DFT results

Bi2Li3La3Sb2 (space group I-4) by r2SCAN meta-GGA => average electron effective mass 0.38 mₑ